Relaxed structures from a DFT study of S on As's site at the As core of the 90° Shockley partial in AlAs (F-43m)

They can include metastable forms and reference structures, such as a clean host or a free molecule. Learned potentials proposed many of the starting structures, and made any amorphous part.

The defect in the dipole's cell (Al288As287S, charge -1), relaxed in r2SCAN:
576
Lattice="19.6482 -19.728 0.0167 22.0094 19.728 -0.0284 0 0 16.0645" pbc="T T T"
As 20.417 -16.88 0.017
Al 22.703 -16.028 0.023
As 15.595 -13.716 0.01
As 22.616 -13.565 0.01
Al 17.927 -12.83 0.012
As 10.977 -10.291 0.014
As 17.951 -10.343 0.007
Al 20.278 -9.491 0.006
As 20.346 -7.02 0.003
Al 22.67 -6.168 0.001
Al 8.63 -6.133 0.014
As 36.367 -3.785 0.019
As 8.556 -3.663 0.021
As 22.807 -3.706 0.003
Al 3.844 -2.867 0.015
Al 18.228 -2.9 0
Al 25.138 -2.855 0.002
As 18.569 -0.45 -0.005
As 25.407 -0.401 0.01
Al 34.615 0.241 0.004
Al 1.125 0.389 0.019
Al 20.902 0.409 0.001
Al 27.741 0.441 0.02
As 7.626 2.9 -0.005
As 21.169 2.861 -0.004
As 28.11 2.889 0.005
Al 16.666 3.745 -0.008
Al 23.504 3.706 0.004
Al 30.483 3.694 0.008
As 16.734 6.182 -0.011
As 23.622 6.166 -0.006
As 30.587 6.163 -0.002
Al 32.946 6.938 -0.004
Al 19.042 6.992 -0.013
Al 25.953 6.992 0.001
As 19.072 9.438 -0.015
As 26 9.457 -0.007
Al 21.377 10.274 -0.015
Al 28.328 10.282 -0.003
As 21.35 12.725 -0.018
As 28.319 12.752 -0.011
Al 16.752 13.502 -0.015
Al 23.652 13.562 -0.016
As 23.557 16.014 -0.019
Al 18.965 16.896 0.003
As 38.054 -0.473 0.077
As 3.485 -0.42 0.087
Al 8.003 0.441 0.066
Al 14.057 0.632 0.166
Al 11.52 0.655 1.536
As 12.268 -3.618 1.871
Al 39.368 0.345 1.917
Al 31.181 0.396 1.907
As 10.945 2.991 1.941
As 16.941 -16.916 2.012
Al 19.243 -16.055 2.016
As 19.151 -13.589 2.016
As 26.055 -13.504 1.994
Al 14.453 -12.824 2.013
Al 21.459 -12.749 2.016
As 14.473 -10.326 2.008
As 21.453 -10.286 2.012
As 28.337 -10.237 1.991
Al 16.807 -9.491 2.014
Al 30.649 -9.467 1.998
Al 9.824 -9.427 2.028
Al 23.76 -9.433 2.01
As 16.868 -7.012 2.016
As 23.817 -6.977 2.007
As 30.655 -7.039 1.999
As 9.849 -6.926 2.02
Al 32.976 -6.329 1.985
Al 19.209 -6.187 2.013
Al 12.201 -6.114 1.955
Al 26.131 -6.138 2.002
As 32.975 -3.925 1.96
As 5.068 -3.666 2.03
As 19.348 -3.72 2.019
As 26.254 -3.684 2.004
Al 14.693 -2.871 1.978
Al 21.696 -2.873 2.017
Al 28.579 -2.861 2
As 15.183 -0.437 2.043
As 21.989 -0.419 2.029
As 28.853 -0.408 2.02
Al 17.502 0.407 2.003
Al 24.343 0.429 2.043
As 31.682 2.822 1.993
As 4.22 2.874 2.009
As 17.736 2.859 1.999
As 24.64 2.882 2.018
Al 34.114 3.55 1.991
Al 20.052 3.698 2.003
Al 27.004 3.696 2.043
Al 6.468 3.779 1.977
Al 13.22 3.835 1.996
As 34.119 6.057 1.998
As 20.165 6.153 1.996
As 27.107 6.166 2.015
As 13.283 6.258 1.996
Al 15.602 7 1.997
Al 22.48 6.995 2.001
Al 29.456 6.968 2.032
Al 8.694 7.057 1.958
As 15.619 9.435 1.995
As 22.527 9.453 1.996
As 29.504 9.455 2.009
Al 17.923 10.249 1.992
Al 24.843 10.292 1.999
As 17.904 12.691 1.991
As 24.833 12.754 1.995
Al 20.194 13.539 1.992
Al 27.149 13.595 1.999
As 20.105 15.981 1.991
Al 22.375 16.84 1.991
As 22.072 19.288 2.008
Al 35.219 -3.059 2.055
Al 7.384 -2.793 2.061
Al 4.676 0.432 2.063
As 7.08 -0.336 2.185
As 34.741 -0.654 2.353
As 32.508 -0.628 3.673
As 11.814 -0.421 3.739
Al 11.193 -2.816 3.934
As 20.431 -16.859 4.032
Al 22.726 -16.021 4.037
As 15.677 -13.585 4.023
As 22.627 -13.56 4.025
Al 17.997 -12.761 4.026
Al 24.918 -12.71 4.019
As 10.988 -10.298 4.028
As 17.987 -10.293 4.021
As 24.906 -10.255 4.015
Al 13.318 -9.45 4.011
Al 20.308 -9.463 4.021
Al 27.209 -9.421 4.005
As 20.368 -7 4.017
As 27.248 -6.976 4.009
As 13.351 -6.949 3.993
Al 15.709 -6.161 4.02
Al 22.689 -6.152 4.016
Al 29.561 -6.178 4.007
Al 8.695 -6.033 4.032
As 15.81 -3.681 4.027
As 22.834 -3.695 4.016
As 29.627 -3.734 4.012
As 8.729 -3.508 4.041
Al 31.949 -3.022 3.956
Al 3.834 -2.867 4.031
Al 18.198 -2.885 4.021
Al 25.167 -2.845 4.024
As 3.518 -0.411 4.045
As 25.499 -0.401 4.031
As 38.386 -0.44 4.005
Al 1.175 0.418 4.022
Al 14.084 0.424 4.042
Al 20.871 0.413 4.037
Al 36.094 0.429 4.047
As 28.183 2.846 4.04
As 35.464 2.839 3.979
As 14.31 2.883 3.973
As 21.165 2.865 4.015
As 7.544 3.026 4.013
Al 16.616 3.697 4
Al 23.501 3.712 4.02
Al 37.794 3.676 3.987
Al 9.821 3.839 3.98
As 16.715 6.146 4.001
As 30.631 6.087 4.034
As 23.625 6.175 4.009
As 9.843 6.272 3.96
Al 32.972 6.929 4.011
Al 19.026 6.971 4.002
Al 25.956 7.012 4.013
Al 12.143 7.059 3.999
As 19.065 9.419 3.997
As 12.153 9.487 3.998
As 26.017 9.482 4.005
Al 14.474 10.239 4.003
Al 21.368 10.265 4.003
Al 28.349 10.322 4.007
As 14.471 12.668 4.002
As 21.349 12.717 4.001
As 28.371 12.81 4.002
Al 16.769 13.479 4.012
Al 23.648 13.56 4.001
As 23.552 16.014 4.002
Al 18.965 16.827 3.996
As 36.371 -3.815 4.052
As 18.516 -0.432 4.058
Al 27.895 0.373 4.134
Al 30.593 3.583 4.055
Al 8.051 0.634 4.284
Al 10.37 0.655 5.384
As 10.96 2.979 5.944
As 16.958 -16.867 6.049
As 19.166 -13.573 6.04
As 26.056 -13.499 6.044
Al 14.5 -12.769 6.034
Al 21.474 -12.742 6.038
As 14.493 -10.288 6.02
As 21.46 -10.278 6.031
As 28.347 -10.232 6.013
Al 16.827 -9.47 6.028
Al 9.828 -9.429 6.033
Al 23.765 -9.429 6.022
Al 30.657 -9.441 6.022
As 16.881 -6.999 6.019
As 23.822 -6.973 6.023
As 30.673 -7.006 6.022
As 9.851 -6.928 6.035
Al 19.221 -6.179 6.023
Al 32.984 -6.242 6.024
Al 12.2 -6.11 6.021
Al 26.137 -6.136 6.019
As 32.982 -3.807 6.023
As 5.045 -3.695 6.03
As 19.358 -3.717 6.017
As 26.276 -3.689 6.022
As 12.261 -3.609 6.022
Al 21.706 -2.872 6.021
Al 35.233 -2.919 6.023
Al 7.35 -2.818 6.038
Al 28.586 -2.796 6.021
As 22.015 -0.421 6.022
As 29.201 -0.447 6.022
As 35.082 -0.447 6.023
Al 32.721 0.333 6.023
Al 24.36 0.425 6.019
Al 39.432 0.413 6.032
As 31.932 2.732 6.019
As 4.208 2.883 6.045
As 17.712 2.855 6.016
As 24.648 2.883 6.018
Al 34.269 3.632 6.019
Al 20.037 3.692 6.017
Al 27.012 3.704 6.017
Al 6.466 3.782 6.045
Al 13.234 3.779 5.965
As 20.156 6.148 6.013
As 34.181 6.116 6.013
As 13.278 6.216 5.995
As 27.109 6.175 6.014
Al 15.592 6.987 6.005
Al 22.473 6.99 6.013
Al 29.459 6.973 6.012
Al 8.7 7.056 5.982
As 15.619 9.422 6.006
As 22.522 9.446 6.01
As 29.505 9.459 6.01
Al 17.928 10.228 6.009
Al 24.837 10.284 6.01
As 17.919 12.665 6.008
As 24.824 12.743 6.008
Al 20.199 13.542 6.01
Al 27.138 13.577 6.004
As 20.11 15.996 6.01
Al 22.387 16.849 6.015
As 22.125 19.31 6.028
Al 19.271 -16.039 6.05
Al 14.668 -2.851 6.058
As 6.826 -0.406 6.144
Al 4.532 0.428 6.098
Al 17.384 0.41 6.068
As 14.991 -0.388 6.153
As 10.367 -0.389 7.702
Al 10.88 -2.82 7.95
Al 27.89 0.373 7.908
Al 24.905 -12.681 8.04
As 10.985 -10.296 8.043
As 17.984 -10.287 8.043
As 24.901 -10.235 8.035
Al 13.324 -9.475 8.034
Al 20.307 -9.46 8.04
Al 27.208 -9.416 8.022
As 13.377 -6.989 8.011
As 20.363 -6.996 8.036
As 27.249 -6.972 8.028
Al 15.728 -6.187 8.033
Al 22.687 -6.154 8.032
Al 29.561 -6.174 8.035
Al 8.631 -6.131 8.044
As 36.369 -3.817 7.995
As 15.861 -3.719 8.027
As 22.827 -3.695 8.032
As 29.627 -3.732 8.031
Al 18.229 -2.898 8.03
Al 25.162 -2.845 8.018
As 18.565 -0.448 8.022
As 25.492 -0.4 8.013
Al 20.897 0.411 8.02
Al 36.095 0.429 8
As 28.181 2.846 7.996
As 7.621 2.902 8.029
As 21.164 2.864 8.021
As 14.334 3.029 8.016
Al 30.591 3.584 7.98
Al 16.661 3.747 8.024
Al 23.499 3.709 8.015
Al 9.855 3.818 7.951
As 30.629 6.088 7.994
As 16.73 6.185 8.019
As 23.617 6.169 8.019
As 9.843 6.252 7.987
Al 32.969 6.93 8.013
Al 12.147 7.035 8.004
Al 19.04 6.989 8.023
Al 25.948 6.999 8.015
As 19.073 9.433 8.023
As 12.153 9.469 8.009
As 25.998 9.463 8.018
Al 14.472 10.231 8.011
Al 21.377 10.272 8.019
Al 28.326 10.288 8.014
As 14.469 12.662 8.012
As 21.356 12.724 8.018
As 28.318 12.758 8.016
Al 16.766 13.476 8.004
Al 23.657 13.563 8.02
As 23.567 16.018 8.021
Al 18.961 16.826 8.022
As 20.421 -16.861 8.075
Al 22.711 -16.021 8.069
As 15.675 -13.58 8.052
As 22.622 -13.558 8.052
Al 17.997 -12.757 8.052
As 8.555 -3.66 8.055
Al 31.95 -3.022 8.089
Al 3.853 -2.863 8.054
As 3.511 -0.414 8.134
As 38.386 -0.441 8.058
Al 1.17 0.417 8.098
Al 7.999 0.443 8.104
As 35.466 2.84 8.059
Al 37.796 3.68 8.052
Al 14.055 0.632 8.198
As 32.507 -0.628 8.372
Al 11.516 0.655 9.573
As 34.739 -0.654 9.692
As 12.267 -3.617 9.905
As 26.055 -13.505 10.033
As 21.453 -10.286 10.05
As 28.337 -10.237 10.028
Al 30.649 -9.467 10.036
Al 23.759 -9.433 10.048
As 23.817 -6.977 10.042
As 30.655 -7.039 10.041
As 9.849 -6.926 10.05
Al 19.209 -6.187 10.046
Al 12.201 -6.114 9.991
Al 26.131 -6.138 10.037
As 19.348 -3.72 10.049
As 26.254 -3.684 10.036
Al 35.218 -3.059 9.992
Al 14.693 -2.871 10.012
Al 21.696 -2.873 10.037
Al 28.578 -2.861 10.043
As 21.989 -0.419 10.038
As 28.853 -0.409 10.022
Al 17.502 0.407 10.033
Al 24.343 0.428 10.008
As 31.681 2.822 10.042
As 17.736 2.859 10.028
As 24.64 2.882 10.018
As 10.944 2.992 9.973
Al 34.114 3.549 10.044
Al 20.052 3.698 10.032
Al 27.004 3.695 9.994
Al 6.468 3.779 10.016
Al 13.22 3.835 10.03
As 34.118 6.057 10.026
As 20.165 6.153 10.031
As 27.107 6.166 10.014
As 13.283 6.258 10.028
Al 15.602 7 10.028
Al 22.48 6.995 10.029
Al 29.456 6.968 9.998
Al 8.694 7.056 9.994
As 15.619 9.435 10.024
As 22.527 9.453 10.029
As 29.504 9.455 10.013
Al 17.923 10.249 10.028
Al 24.843 10.292 10.028
As 17.904 12.691 10.026
As 24.832 12.754 10.031
Al 20.194 13.539 10.025
Al 27.149 13.595 10.03
As 20.105 15.981 10.025
Al 22.375 16.84 10.029
As 16.941 -16.916 10.087
Al 19.243 -16.055 10.09
As 19.15 -13.589 10.065
Al 14.453 -12.824 10.065
Al 21.459 -12.749 10.061
As 14.473 -10.327 10.051
Al 16.807 -9.491 10.054
Al 9.824 -9.427 10.05
As 16.868 -7.012 10.053
Al 32.976 -6.329 10.061
As 32.975 -3.925 10.086
As 5.068 -3.667 10.069
Al 7.383 -2.793 10.097
As 15.183 -0.437 10.075
Al 39.368 0.346 10.148
Al 4.675 0.432 10.122
Al 31.18 0.396 10.136
As 4.22 2.874 10.055
As 22.072 19.288 10.053
As 7.079 -0.336 10.225
As 11.816 -0.422 11.774
Al 27.207 -9.418 12.041
As 13.349 -6.955 12.029
As 27.249 -6.97 12.046
Al 22.672 -6.166 12.047
Al 29.563 -6.169 12.048
As 36.369 -3.782 12.028
As 22.814 -3.706 12.045
Al 25.142 -2.855 12.04
Al 11.192 -2.816 11.967
As 38.056 -0.472 11.986
As 25.414 -0.402 12.035
Al 34.612 0.239 12.042
Al 27.746 0.441 12.023
As 14.313 2.882 12.005
As 21.169 2.863 12.04
As 28.111 2.888 12.031
As 7.549 3.023 12.048
Al 16.621 3.695 12.032
Al 23.506 3.709 12.031
Al 30.485 3.693 12.027
Al 9.825 3.837 12.014
As 16.719 6.143 12.03
As 23.629 6.171 12.034
As 30.589 6.161 12.029
As 9.845 6.27 11.994
Al 32.949 6.936 12.028
Al 19.028 6.973 12.038
Al 25.962 7.005 12.027
Al 12.144 7.055 12.034
As 19.064 9.424 12.035
As 12.154 9.481 12.033
As 26.019 9.476 12.031
Al 14.478 10.219 12.041
Al 21.368 10.267 12.037
Al 28.351 10.315 12.024
As 14.479 12.641 12.048
As 21.342 12.719 12.038
As 28.372 12.804 12.029
Al 16.754 13.506 12.031
Al 23.643 13.558 12.037
As 23.541 16.01 12.043
Al 18.969 16.897 12.016
As 20.427 -16.878 12.09
Al 22.718 -16.028 12.084
As 15.595 -13.722 12.066
As 22.62 -13.567 12.067
Al 17.927 -12.834 12.066
Al 24.913 -12.712 12.057
As 10.98 -10.294 12.057
As 17.953 -10.349 12.057
As 24.904 -10.256 12.052
Al 13.312 -9.458 12.05
Al 20.278 -9.494 12.055
As 20.35 -7.024 12.05
Al 15.706 -6.166 12.056
Al 8.694 -6.036 12.062
As 15.81 -3.684 12.06
As 29.644 -3.718 12.055
As 8.729 -3.511 12.075
Al 3.823 -2.871 12.07
Al 18.198 -2.888 12.051
Al 31.954 -2.928 12.063
As 32.227 -0.476 12.127
As 3.492 -0.417 12.093
As 18.52 -0.434 12.085
Al 1.13 0.391 12.101
Al 14.087 0.424 12.075
Al 20.876 0.41 12.056
As 35.22 2.669 12.073
Al 37.658 3.487 12.057
Al 8.055 0.631 12.321
Al 10.373 0.654 13.419
As 28.349 -10.23 14.046
As 19.347 -3.731 14.05
As 17.719 2.854 14.048
As 24.626 2.886 14.05
As 10.964 2.977 13.977
Al 20.047 3.688 14.049
Al 26.976 3.718 14.049
Al 13.238 3.776 13.998
As 20.163 6.146 14.045
As 34.09 6.068 14.045
As 13.282 6.213 14.027
As 27.098 6.183 14.046
Al 15.598 6.976 14.037
Al 22.481 6.985 14.045
Al 29.439 7.001 14.044
Al 8.702 7.057 14.015
As 15.627 9.407 14.039
As 22.525 9.443 14.042
As 29.497 9.478 14.042
Al 17.922 10.249 14.041
Al 24.842 10.275 14.042
As 17.899 12.692 14.041
As 24.823 12.734 14.04
Al 20.184 13.555 14.042
Al 27.139 13.567 14.036
As 20.075 15.996 14.043
Al 22.349 16.85 14.047
Al 19.199 -16.094 14.082
As 19.123 -13.622 14.073
As 26.058 -13.5 14.076
Al 14.434 -12.85 14.066
Al 21.436 -12.768 14.07
As 14.466 -10.347 14.052
As 21.438 -10.302 14.063
Al 16.798 -9.509 14.06
Al 9.824 -9.427 14.065
Al 23.747 -9.442 14.054
Al 30.659 -9.44 14.055
As 16.867 -7.029 14.051
As 23.805 -6.984 14.055
As 30.679 -7.003 14.055
As 9.85 -6.927 14.068
Al 19.206 -6.198 14.055
Al 32.994 -6.248 14.056
Al 12.199 -6.109 14.053
Al 26.12 -6.144 14.051
As 33.02 -3.813 14.055
As 5.044 -3.704 14.062
As 26.237 -3.689 14.054
As 12.263 -3.609 14.054
Al 35.282 -2.968 14.056
Al 14.671 -2.851 14.091
Al 21.693 -2.881 14.053
Al 28.553 -2.859 14.054
Al 7.347 -2.822 14.07
S 35.393 -0.673 14.056
As 21.995 -0.429 14.054
As 28.789 -0.405 14.054
Al 39.156 0.246 14.065
Al 4.529 0.42 14.13
Al 17.393 0.409 14.1
Al 24.326 0.433 14.052
Al 31.111 0.411 14.055
As 38.901 2.744 14.052
As 31.599 2.847 14.051
As 4.218 2.878 14.077
Al 34.015 3.571 14.051
Al 6.471 3.781 14.078
As 21.977 19.291 14.06
As 6.825 -0.41 14.177
As 14.998 -0.388 14.186
As 10.37 -0.391 15.733
As 13.375 -6.995 16.039
Al 31.956 -2.926 16.046
Al 10.881 -2.822 15.981
As 32.23 -0.475 15.982
As 35.222 2.671 16.028
As 14.338 3.029 16.049
Al 37.66 3.491 16.045
Al 9.858 3.817 15.983
As 9.845 6.25 16.018
Al 12.148 7.03 16.034
As 12.154 9.463 16.039
Al 14.476 10.211 16.038
As 14.477 12.635 16.03
Al 24.899 -12.683 16.067
As 24.898 -10.236 16.063
Al 13.318 -9.483 16.059
Al 27.206 -9.413 16.051
As 27.249 -6.965 16.056
Al 15.725 -6.192 16.061
Al 29.564 -6.165 16.059
As 15.861 -3.722 16.058
As 29.646 -3.715 16.053
